DFT results

Zr3AuC [Cmcm] by r²SCAN => N(E<sub>F</sub>) with SOC 0.54 per eV per atom
rhombohedral HfRh<sub>4</sub>Al<sub>3</sub> [#166] by r²SCAN => Drude plasma frequency 3.83 eV, RMS Fermi velocity 4.25 ×10⁵ m/s, ρ·λ 16.1 ×10⁻¹⁶ Ω m², min. plasma freq. 3.22 eV, maximum plasma frequency 4.10 eV, resistivity–mean free path product along the best axis 13.9 ×10⁻¹⁶ Ω m²
monoclinic Cu(BF<sub>4</sub>)<sub>2</sub> [#12] by r²SCAN+rVV10 => shortest B–F bond length 1.34 Å, shortest Cu–F bond length 1.94 Å
monoclinic AsSeS [#12] by r²SCAN+rVV10 => NN S–S separation 2.05 Å, shortest As–Se bond length 2.38 Å
orthorhombic Ta<sub>2</sub>Ni<sub>3</sub>Ir<sub>3</sub> [#47] by r²SCAN => shortest Ni–Ir bond length 2.62 Å, shortest Ta–Ni bond length 2.64 Å
tetragonal IrPtIn<sub>2</sub> [#123] by r²SCAN => N(E<sub>F</sub>) with SOC 0.24 per eV per atom
tetragonal MgNiRh<sub>4</sub>Al<sub>2</sub> [#123] by r²SCAN => average Bader charge of Mg 1.61 e, average Bader charge of Ni 0.27 e, average Bader charge of Rh -1.44 e, average Bader charge of Al 1.93 e
Y4CuZn2Al [R-3m] by r²SCAN => intensity reflection coefficient at 450 nm 49 %, intensity reflection coefficient at 550 nm 49 %, intensity reflection coefficient at 633 nm 49 %, intensity reflection coefficient at 650 nm 49 %
rhombohedral Pd<sub>8</sub>AuSn<sub>6</sub> [#148] by r²SCAN => ε″ (interband, 0.5 eV) 62, ε″ (interband, 0.75 eV) 43, ε″ (interband, 1 eV) 42, ε″ (interband, 1.25 eV) 27, ε″ (interband, 1.5 eV) 16, ε″ (interband, 2 eV) 12
monoclinic CuHgMn<sub>2</sub>O<sub>6</sub> [#12] by r²SCAN+U => V/N 14.3 A^3/atom
AgAu6Al [P4/mmm] by r²SCAN => intensity reflection coefficient at 450 nm 52 %, intensity reflection coefficient at 550 nm 60 %, intensity reflection coefficient at 633 nm 74 %, intensity reflection coefficient at 650 nm 77 %
tetragonal WNi<sub>15</sub>Al<sub>4</sub> [#123] by r²SCAN => V/N 11.1 A^3/atom